{"formula": "Co4Ni3", "sg": "P63/m", "case": "(0001) surface, 7.9 Å film", "xc": "r²SCAN", "E_surf [J/m²]": 2.3}
{"formula": "tetragonal aluminum antimonide (AlSb)", "sg": "P4₂/mnm", "case": "(100) surface, 15.0 Å film", "xc": "HISS+SOC", "remark": "doubtful: it includes the strain energy of another functional's geometry", "E_surf [J/m²]": 0.6}
{"formula": "tetragonal Sr₂SnGe₂", "sg": "P4/mbm", "case": "neutral vacancy on the tin sublattice, 30-atom cell, from the pure elements", "xc": "GGA-PBEsol", "remark": "doubtful: the cell's symmetry or starting geometry may have kept it from a lower structure", "E_form [eV]": 1.6}
{"formula": "Bi2SO6", "sg": "C2/c", "case": "(001) surface, 11.7 Å film", "xc": "GGA-PBEsol", "valence band maximum below the vacuum level [eV]": 5.8}